NiTa₂ (Fmmm); HSE06; lowest optical phonon at the zone centre (negative if imaginary) 85.41 cm⁻¹
Sn₃Ge₄C (P3m1), at 6 GPa; PBEsol; volume 22.0 Å³/atom
BiIn₂Ni₄Ti₄Sb (I-4); CHGNet 0.3.0 (machine-learned potential); volume 17.9 Å³/atom
C49 TiSi₂ (Cmcm); RPA@r²SCAN; formation energy -0.47 eV/atom; vs experiment: TiSi2 (Fddd): formation enthalpy = -42.9 kcal/mol (298 K)